Computed values

r²SCAN+rVV10 predicts that 1T-SnS2 monolayer, free-standing, with adjacent upper-face and lower-face S vacancies at minimum separation and one Zr atom (at the highest point of the minimum-energy path through the sheet) has a deformation energy of the sheet of 3.42 eV.